DFT results

| compound | space group | case | theory | result |
|---|---|---|---|---|
| Y₂ZrAs₃ | I4/mmm, No. 139 | (110) slab, 11.3 Å thick layer | r2SCAN | mean nearest-neighbour distance 2.758 angstrom; slab thickness between the outermost nuclei 8.868 angstrom; minimum atomic pair distance r_min 2.594 angstrom |
| La2Cu2O5 | Pbam | (010) surface, 5.2 Å film | r2SCAN | mean nearest-neighbour distance 2.000 angstrom; slab thickness between the outermost nuclei 4.137 angstrom; minimum atomic pair distance r_min 1.891 angstrom |
| TaNb₂Mo₃ | Amm2, No. 38 | (010) slab, 8.0 Å thick layer | r2SCAN | mean nearest-neighbour distance 2.584 angstrom; slab thickness between the outermost nuclei 6.420 angstrom; minimum atomic pair distance r_min 2.420 angstrom |
| TaRuSi | Pnma, No. 62 | (010) slab, 5.8 Å thick layer | r2SCAN | mean nearest-neighbour distance 2.428 angstrom; slab thickness between the outermost nuclei 3.956 angstrom; minimum atomic pair distance r_min 2.273 angstrom |
| Mg₄Ag₃Ge | R3̄m, No. 166 | (112̄0) slab, 11.6 Å thick layer | r2SCAN | mean nearest-neighbour distance 2.820 angstrom; slab thickness between the outermost nuclei 9.498 angstrom; minimum atomic pair distance r_min 2.764 angstrom |
| InGa4P4As | Cm | (010) surface, 3.9 Å film | HSE06 | mean nearest-neighbour distance 2.324 angstrom; slab thickness between the outermost nuclei 2.919 angstrom; minimum atomic pair distance r_min 2.285 angstrom |
| Cd₂HgTe₃ | Pmn2₁, No. 31 | (100) slab, 9.2 Å thick layer | HSE06 | mean nearest-neighbour distance 2.782 angstrom; slab thickness between the outermost nuclei 7.472 angstrom; minimum atomic pair distance r_min 2.768 angstrom |
| Ti₄AlSb | C2/m, No. 12 | (110) slab, 6.8 Å thick layer | r2SCAN | mean nearest-neighbour distance 2.631 angstrom; slab thickness between the outermost nuclei 4.861 angstrom; minimum atomic pair distance r_min 2.546 angstrom |
| ZrPdAg | I4mm, No. 107 | (110) slab, 9.8 Å thick layer | r2SCAN | mean nearest-neighbour distance 2.745 angstrom; slab thickness between the outermost nuclei 7.452 angstrom; minimum atomic pair distance r_min 2.658 angstrom |
| LaYFe₂CGe₂ | Cm, No. 8 | (010) slab, 6.0 Å thick layer | PBEsol | mean nearest-neighbour distance 2.149 angstrom; slab thickness between the outermost nuclei 4.212 angstrom; minimum atomic pair distance r_min 1.731 angstrom |
| Ca2Ni3CuSi2 | P3m1 | (11-20) surface, 6.0 Å film | r2SCAN | mean nearest-neighbour distance 2.414 angstrom; slab thickness between the outermost nuclei 4.418 angstrom; minimum atomic pair distance r_min 2.232 angstrom |
| ZrAg4 | - | (001) film, about 14 Å thick ({110} on the underlying cubic axes), with Au for the outermost Ag | PBEsol | mean nearest-neighbour distance 2.795 angstrom; distance between the outermost atomic planes 12.77 angstrom; distance from a substituted site to the nearest host atom in the film 2.741 angstrom |